According to rev-vdW-DF2, the band of the O-H stretch of OH bonded to Si (one mode per cell) at the reacting site before the step O-H* + SiMe3(NMe2) → O-SiMe3* + HNMe2 on dried amorphous SiO2 with strained, exposed Si sites and 1.4 free OH/nm² (cell covering 1.5 square nanometres) (remark: not checked against measurements; one small patch, and a learned potential made the glass) has an infrared intensity (per cell, field normal to the surface) of 5.3 km/mol.
At the PBEsol level, the band of the twist of SiH2 bonded to two Si (mixed with the motion of the slab's own bonds; one mode per cell) at the reacting site before the step SiH2* → Si* + H2(g) (bridging the two atoms of one dimer (Si and Si)) on otherwise clean Si(001)-(2×1) surface (cell covering 2.4 square nanometres) (remark: not checked against measurements) shows an infrared intensity (per cell, field normal to the surface) of 0.0 km/mol.
According to r²SCAN+rVV10, the band of the symmetric N-H stretch of weakly hydrogen-bonded NH2 bonded to Si (4 modes per cell) at the reacting site before the step N-MoF5* + N2H4 → N-MoF4(NHNH2)* + HF (earlier: MoF6 binds at N-H and loses F as HF; one surface proton had also moved) on β-phase Si3N4 (0001) surface with areal densities of 6.0 NH2/nm² and 6.0 NH/nm² (cell covering 1.5 square nanometres) (remark: not checked against measurements) has an infrared intensity (per cell, field normal to the surface) of 26 km/mol.
At the rev-vdW-DF2 level, the band of the Hf-O stretch of OH bonded to Hf (3 modes per cell) on a-HfO2 terminated by OH at an areal density of 6.7 nm⁻² (cell covering 1.2 square nanometres) (remark: not checked against measurements; one small patch, and a learned potential made the glass) shows an infrared intensity (per cell, field normal to the surface) of 71 km/mol.
At the PBEsol level, the band of the wag of OH2 bonded to Al (the lower in wavenumber of 2 such; one mode per cell) on (0001) surface of AlN with three quarters of the outermost aluminum atoms bonded to OH and the remainder to H2O (cell covering 1.0 square nanometres) (remark: not checked against measurements; the slab has an unscreened polarization field; rough, from few k-points) shows an infrared intensity (per cell, summed over both in-plane directions) of 240 km/mol.
According to PBEsol, the band of the rock of CH3 bonded to Si (mixed with the bend of OH bonded to two Al; the higher in wavenumber of 2 such; 4 modes per cell) at the reacting site after the step O-H* + SiMe2(NMe2)2 → O-SiMe2(NMe2)* + HNMe2 on hydroxylated α-Al2O3(0001), with 15.3 bridging OH per nm² (1.4 nm² cell) (remark: not checked against measurements; the product may have lower forms; rough, from few k-points) has an infrared intensity (per cell, summed over both in-plane directions) of 930 km/mol.